Q: What does PBEsol give for interstitial O at the coincidence interface of C54 TiSi2(001) with N-terminated wurtzite AlN(000-1) (one solute atom per 0.79 nm², matched at 4:9 surface cells, rotated by 0.1°, AlN strained by 2.5% and 1.9%, with a the shortest axis and c the longest) (remark: not checked against measurements; an idealized interface, with no sites tried inside the AlN)?
A: The segregation energy from an interstitial site in bulk TiSi2 (negative if bound) (most stable site) is -2.74 eV.